Calculated properties

compound & system & method & remark & result \\
\hline
(101) surface of α-cristobalite SiO2 with 4.9 Q³ silanols/nm² & loss peak (mostly the O-H stretch of OH bonded to Hf; the lower in wavenumber of 2 such) in the infrared difference spectrum (after less before, reacting groups only, field normal to the surface, 20 cm-1 line width) of the step Hf-O-H* + ZrCl4 → Hf-O-ZrCl3* + HCl (earlier: HfCl4 binds at O-H and loses Cl as HCl, then H2O replaces the grafted group's Cl with OH, releasing HCl (three times)), cell area 1.6 nm² & r2SCAN+rVV10 & such values missed their lab check in r2SCAN+rVV10; the product may have lower forms & band position (harmonic approximation) 3805 cm^-1 \\
non-crystalline InGaZnO4 & Ga atom (with a share of the trapped electrons; neighbours O at 1.85, 1.88 and 1.90 Å; nearest metal In at 2.62 Å; 1.63 Å from the defect) at an O vacancy (charge 0; the missing O was bonded to 1 In, 1 Ga and 1 Zn; nearest metals In at 1.6 Å, Ga at 1.6 Å, Zn at 2.7 Å, Zn at 3.1 Å and Ga at 3.4 Å) & r²SCAN & such values missed their lab check; a learned potential made the glass; the sign means little, as η is near 1 & ⁷¹Ga quadrupolar coupling constant C_Q 13.2 MHz; asymmetry parameter of the nuclear quadrupole interaction 0.98 \\